First-principles data

Nb2 V3 W1 (R-3m) by r²SCAN => mean Bader atomic volume of niobium 16.4 Å3, mean Bader atomic volume of vanadium 13.0 Å3, mean Bader atomic volume of tungsten 22.3 Å3
Tl3La2TbS6 (C2/m) by r2SCAN+rVV10 => principal component of the electric field gradient at the lanthanum site 5.86 ×10²¹ V/m², asymmetry parameter η of the La EFG tensor 0.14, absolute value of eQV_zz/h at the lanthanum nucleus 29.2 MHz, frequency of the uppermost La NQR line 6.24 MHz
Br6 Cd1 Th1 (R-3) by r2SCAN+rVV10 => Cd–Br nearest-neighbor distance 2.77 Å, Th–Br nearest-neighbor distance 2.84 Å
Bi1 Se3 Si1 (R-3) by r2SCAN+rVV10 => G 14.5 GPa, Young modulus 37.1 GPa, Poisson's ratio 0.28, ρ_calc 5.75 g/cm^3, bulk modulus under hydrostatic loading 23.1 GPa, universal anisotropy index A^U 2.7